Na$_{4}$WO$_{5}$ in P2$_{1}$/c was studied in DFT-r2SCAN, where its magnetic moment equals 0.00 Bohr magnetons per atom.
Within DFT-HSE06, Be$_{3}$AlPSe$_{3}$ in R3m is found to have a magnetic moment of 0.00 Bohr magnetons per atom.
Within DFT-r2SCAN, InGaAsTe in R3m is found to have a magnetic moment of 0.00 Bohr magnetons per atom.
HgCd$_{2}$ZnSe$_{4}$ in I$\bar{4}$2m was studied in DFT-r2SCAN, where its magnetic moment equals 0.00 Bohr magnetons per atom.
Within DFT-r2SCAN, HfB$_{2}$O$_{5}$ in I4$_{1}$/amd is found to have a magnetic moment of 0.00 Bohr magnetons per atom.
FeMoO3 in R3c was studied in r²SCAN+U (remark: the magnetic order is undecided), where its magnetic moment equals 0.00 Bohr magnetons per atom.
Within DFT-r2SCAN, elpasolite-type Cs$_{2}$AgInF$_{6}$ is found to have a magnetic moment of 0.00 Bohr magnetons per atom.
Within r²SCAN+rVV10, Ba3Dy2Ag2O5Te2 in Cmc21 (remark: 4f moments left out) is found to have a magnetic moment of 0.00 Bohr magnetons per atom.
Within DFT-PBEsol, ThHfN2 in R-3m is found to have a magnetic moment of 0.00 Bohr magnetons per atom.
Within r²SCAN+rVV10, WC-type ZrTe is found to have a magnetic moment of 0.00 Bohr magnetons per atom.
CaYAlO$_{4}$ in I4mm was studied in DFT-r2SCAN, where its magnetic moment equals 0.00 Bohr magnetons per atom.
Co$_{3}$SnGe$_{2}$ in Pnma was studied in DFT-r2SCAN, where its magnetic moment equals 0.00 Bohr magnetons per atom.
Within DFT-r2SCAN, ThScGe$_{2}$ in Pmmn is found to have a magnetic moment of 0.00 Bohr magnetons per atom.
Within DFT-r2SCAN, Mg2GaNbO6 in R3 is found to have a magnetic moment of 0.00 Bohr magnetons per atom.
BN in F$\bar{4}$3m was studied in DFT-r2SCAN, where its magnetic moment equals 0.00 Bohr magnetons per atom.
Within r²SCAN+U, Ba$_{4}$SrFeTa$_{2}$O$_{12}$ in C2/m is found to have a magnetic moment of 0.00 Bohr magnetons per atom.